PBE0-D3(BJ) on r2SCAN+rVV10 geometries run on amorphous SiO2, one HF molecule (remark: not checked against measurements; a learned potential made the glass; in some cells a lower path may be missing, or one of the path's saddles is unconfirmed, so the barrier may be too low) finished: barrier to permeation (highest point of the easiest path through the glass, relative to the free gas, median over 5 cells) = 0.12 eV, barrier to diffusion (highest point of the easiest path through the glass, relative to the lowest site, median over 5 cells) = 0.51 eV